DFT results

initially clean NiAl(110) surface with Cl added to a coverage of 8.7 × 10¹⁴ cm⁻², recoil ejection of Cl from the surface, kick along the outward normal to the Cl atom, which has 1 Cl-Ni and 2 Cl-Al bonds to the surface and is outermost, 0.92 nm² cell at 0 K, one trajectory after a recoil of 3.829 eV by r2SCAN molecular dynamics (remark: the fragment may still share charge with the slab where its flight was stopped) => normal kinetic energy of the Cl atom at 13.2 fs 3.18 eV, normal kinetic energy of the Cl atom at 24.57 fs 2.46 eV, normal kinetic energy of the Cl atom at 40.43 fs 1.74 eV, normal kinetic energy of the Cl atom at 55.98 fs 1.27 eV, normal kinetic energy of the Cl atom at 78.04 fs 0.90 eV, normal kinetic energy of the Cl atom at 101.41 fs 0.72 eV